{"formula": "Al2Y", "sg": "Fd-3m, no. 227", "case": "randomly distributed Y_Al substitutional defects, concentration 9% on the aluminum sublattice, 5.9 per 100 sites overall", "xc": "DFT (PBEsol)", "density ρ [g/cc]": 4.07, "ΔV/V0 vs. the defect-free crystal with equal site count (uncertainty ≥ 0.5 percentage points) [%]": 5.3}
{"formula": "Si(100)-(2×1), with one F on each dimer atom", "case": "Cl atom (in AlCl2; bonded to Al; Cl-Al 2.07 Å) of reacted AlCl3 (split into AlCl2F (with F from the slab, on F) and Cl (on Si)), coverage 0.85 per nm²", "xc": "r2SCAN ΔSCF on r2SCAN+rVV10 geometries", "remark": "its lab check passed, but had no case like this; other products may be lower", "Cl 2p3/2 BE (vs. E_vac of the adsorbate-free surface, one-point calibration to experiment) [eV]": 205.14}
{"formula": "gas-phase dissociation TeH(SMe) → TeH + SMe", "xc": "r2SCAN-D4//ωB97X-D3(BJ)", "remark": "not checked against measurements", "bond dissociation energy at 0 K [eV]": 2.01}
{"formula": "gas-phase dissociation Si(nPr)F3 → Si(nPr)F2 + F", "xc": "CCSD(T)//ωB97X-D3(BJ)", "remark": "not checked against measurements", "bond dissociation energy at 0 K [eV]": 7.12}